How well do first-principles methods describe Yb3Ge5 (P-62m)?

Density. Calculations give 8.56 g/cm³ with r²SCAN. Measurements give 8.77 g/cm³ (Th3Pd5 type, X-ray diffraction).